## Ge5Si [No. 156], biaxially strained by +2% in the (0001) plane
HSE06 results
calculated band gap: 0.33 eV

## TiMoSi2 [No. 26]
RPBE results
density of states within about 0.2 eV of the Fermi energy: 0.767 states/eV per atom

## BiSbTe3 [P21/m]
PBEsol0 results
calculated smallest direct gap: 0.925 eV

## tantalum disulfide (TaS2) [No. 58]
PBE results
density of states within about 0.2 eV of the Fermi energy: 0.540 states/eV per atom